DFT results

Crystal & Space group & Case & Theory & Remark & Defect formation enthalpy ΔH$_f$ [eV] \\
\hline
AlCuPtIr & F$\bar{4}$3m & neutral missing Ir atom, 32-atom host supercell, chemical potentials taken from the elemental phases & DFT (PBEsol) & - & 0.55 \\
Hf2Ni9Al & P4/mmm & neutral Al vacancy, 48-atom cell, from the pure elements & PET-OMat-S (machine-learned potential) & - & 3.66 \\
ZrGe$_2$Si$_3$N$_8$ & Imm2 & neutral missing N atom (next to 1 Ge, 2 Si and 1 Zr), 28-atom host supercell, chemical potentials taken from the elemental phases & DFT (PBEsol) & - & 3.00 \\
Zn$_5$MgS$_5$Se & Cm & neutral missing Zn atom (site 1 of 5), 36-atom host supercell, chemical potentials taken from the elemental phases & r2SCAN+rVV10 & doubtful: it includes the strain energy of another functional's geometry & 4.28 \\